First-principles data

When Hf3Ru2 (I4/mmm) is calculated with r²SCAN, the net magnetic moment μ is 0.00 Bohr magnetons per atom.